Q: What does r²SCAN give for SrNi3ZnAl [P2/m]?
A: The average nearest-neighbor distance at the 18-coordinate Sr site is 3.202 Å.